[PBEsol] InAu2Sb [Pmmn]: density of states within about 0.2 eV of the Fermi level = 0.321 states/eV per atom
[vdW-DF-cx] MnPtCuAl [F-43m], (110) surface, 10.6 Å film: density of states within about 0.2 eV of the Fermi level = 0.450 states/eV per atom, spin polarisation near the Fermi level = -11.39 %, largest spin moment on one atom = 3.929 μB
[r²SCAN] La3Au2Si4 [C2/m], (001) surface plane, 8.3 Å thick: density of states within about 0.2 eV of the Fermi level = 0.614 states/eV per atom
[LDA] LaNiSb [P63/mmc]: density of states within about 0.2 eV of the Fermi level = 0.526 states/eV per atom
[HSE06] TaRuCoGa [F-43m], (110) surface plane, 6.4 Å thick: density of states within about 0.2 eV of the Fermi level = 0.236 states/eV per atom, spin polarisation near the Fermi level = 12.81 %, largest spin moment on one atom = 1.633 μB
[r²SCAN] LaFe2PN [Cmcm], (100) surface plane, 7.5 Å thick: density of states within about 0.2 eV of the Fermi level = 0.823 states/eV per atom
[N12] RbCo3O6, (010) film, about 13 Å thick (on the ordered crystal's own axes): density of states within about 0.2 eV of the Fermi level = 0.553 states/eV per atom, spin polarisation near the Fermi level = -63.08 %, largest spin moment on one atom = 1.733 μB
[LDA] Sc4Ir2Si, (0001) film, about 15 Å thick (on the ordered crystal's own axes), with Ti for the outermost Sc: density of states within about 0.2 eV of the Fermi level = 0.799 states/eV per atom, largest spin moment on one atom = 0.003 μB
[r²SCAN] GdAuSn [P63mc], (10-10) surface, 12.1 Å film: density of states within about 0.2 eV of the Fermi level = 0.467 states/eV per atom, spin polarisation near the Fermi level = 8.51 %, largest spin moment on one atom = 7.222 μB
[PBEsol] Ni3InBi [P-6m2], (11-20) surface, 4.3 Å film: density of states within about 0.2 eV of the Fermi level = 0.902 states/eV per atom
[HSE06] La3FeAl3Si2 [P-62m], (10-10) surface plane, 6.1 Å thick: density of states within about 0.2 eV of the Fermi level = 0.391 states/eV per atom, spin polarisation near the Fermi level = -32.62 %, largest spin moment on one atom = 3.052 μB
[r2SCAN+SOC] Ca3Mg4Y2 [P-3m1], (10-10) surface plane, 9.5 Å thick: density of states within about 0.2 eV of the Fermi level = 1.075 states/eV per atom
[r²SCAN] CoNi3 [R-3m], (11-20) surface, 4.9 Å film: density of states within about 0.2 eV of the Fermi level = 0.939 states/eV per atom, spin polarisation near the Fermi level = -70.16 %, largest spin moment on one atom = 2.101 μB
[r²SCAN] Ba2Al [P-62m]: density of states within about 0.2 eV of the Fermi level = 1.198 states/eV per atom
[r²SCAN] WPt5 [R32], (10-10) surface plane, 4.2 Å thick: density of states within about 0.2 eV of the Fermi level = 0.798 states/eV per atom
[HSE06] Fe2Pd3Ni, film with its surfaces parallel to the (100) planes, ~12 Å thick ({112} of the parent tetragonal lattice), outermost Fe replaced by Ru: density of states within about 0.2 eV of the Fermi level = 0.245 states/eV per atom, spin polarisation near the Fermi level = -33.78 %, largest spin moment on one atom = 3.623 μB
[HSE06] RuIrCuAl [P4mm], (110) surface plane, 10.1 Å thick: density of states within about 0.2 eV of the Fermi level = 0.427 states/eV per atom
[PBEsol] rock-salt GaTe [Fm-3m], (110) surface plane, 6.1 Å thick: density of states within about 0.2 eV of the Fermi level = 0.501 states/eV per atom
[PBEsol] Hf2ZrTiN4 [P3m1], (11-20) surface plane, 4.6 Å thick: density of states within about 0.2 eV of the Fermi level = 0.654 states/eV per atom
[r²SCAN] TiNbRu2 [P4/mmm]: density of states within about 0.2 eV of the Fermi level = 0.768 states/eV per atom
[TASK] TiPtAu [I4mm], (110) surface, 7.1 Å film: density of states within about 0.2 eV of the Fermi level = 0.609 states/eV per atom
[LDA] Hf2Zn [I4/mmm]: density of states within about 0.2 eV of the Fermi level = 0.815 states/eV per atom, mean Fermi velocity = 3.660 10⁵ m/s
[LDA] ErTiGe [P4/nmm], (100) surface plane, 4.0 Å thick: density of states within about 0.2 eV of the Fermi level = 2.003 states/eV per atom, spin polarisation near the Fermi level = -29.38 %, largest spin moment on one atom = 2.784 μB
[rev-vdW-DF2] SrAg2Al2 [I4/mmm], (100) surface, 4.3 Å film (remark: doubtful): density of states within about 0.2 eV of the Fermi level = 0.726 states/eV per atom
[PBEsol] FeCo2Pt [P4mm], (110) surface plane, 3.7 Å thick: density of states within about 0.2 eV of the Fermi level = 1.129 states/eV per atom, spin polarisation near the Fermi level = -62.13 %, largest spin moment on one atom = 2.952 μB
[HSE12s] WCoGe [P-62m], (10-10) surface plane, 15.6 Å thick (remark: doubtful: the cells may be in different spin or electronic states, so their differences needn't come from the stated change): density of states within about 0.2 eV of the Fermi level = 0.403 states/eV per atom, spin polarisation near the Fermi level = 9.23 %, largest spin moment on one atom = 2.179 μB
[r2SCAN+SOC] Pd5Sn [Cmme], (110) surface plane, 4.5 Å thick: density of states within about 0.2 eV of the Fermi level = 0.905 states/eV per atom
[r2SCAN+SOC] ScZrZn2 [Fm-3m], (110) surface plane, 7.0 Å thick: density of states within about 0.2 eV of the Fermi level = 0.947 states/eV per atom
[mBEEF] MgPd2As [Cmcm]: density of states within about 0.2 eV of the Fermi level = 0.350 states/eV per atom
[PBEsol] La3Al2Sn2 [Immm], (010) surface, 6.8 Å film: density of states within about 0.2 eV of the Fermi level = 1.071 states/eV per atom
[OFR2] BaIrRhP2 [I-4m2]: density of states within about 0.2 eV of the Fermi level = 0.542 states/eV per atom
[HSE12s] La4Ir2Rh [C2/m]: density of states within about 0.2 eV of the Fermi level = 0.516 states/eV per atom